Computed values

We ran transition-state theory on rev-vdW-DF2//r2SCAN+rVV10 on the reaction SiH3CH3(g) → SiH2CH3* + H* (dissociative adsorption) at two neighbouring rebonded atoms at a step's foot (bare Si and bare Si) on stepped silicon (001)-(2×1) surface, rebonded SB edge structure, all other surface sites capped by H (4.73 nm² supercell) (remark: r2SCAN+rVV10 missed its lab check on barriers; the saddle may be that of another motion) and found that its log₁₀ of the rate of crossing the barrier from the gas, per free site, in s⁻¹, at p = 1 Torr and T = 600 °C is 4.3, its log₁₀ of the rate of crossing the barrier from the gas, per free site, in s⁻¹, at p = 1 Torr and T = 800 °C is 4.0, its log₁₀ of the rate of crossing the barrier from the gas, per free site, in s⁻¹, at p = 1 Torr and T = 1000 °C is 3.8, its log₁₀ of the first-order rate constant for reaction from the adsorbed state, in s⁻¹, at 400 °C is 11.6, its log₁₀ of the first-order rate constant for reaction from the adsorbed state, in s⁻¹, at 600 °C is 11.8 and its log₁₀ of the first-order rate constant for reaction from the adsorbed state, in s⁻¹, at 800 °C is 11.8.
We ran r2SCAN+rVV10 on germanium-doped ZrO2, monoclinic P21/c polymorph, 6.25% cation-site doping (polar-phase (001) in-plane lattice, ε∥ = -3%, this phase in its lowest-energy epitaxial orientation, single quasirandom Zr30Ge2O64 supercell) and found that its ECN(Ge) is 5.7, its mean bond length at Ge sites is 1.911 Å, its ECN(Zr) is 6.5, its mean bond length at Zr sites is 2.113 Å, its ECN(O) is 3.2 and its mean bond length at O sites is 2.096 Å.